Task: estimate the N12 result for Al1 Ga2 In3 P3 Sb3 [P31m] (P31m order with 33% unlike pairs).
Answer: energy relative to the P31m ordering with 67% unlike pairs -0.215 meV/atom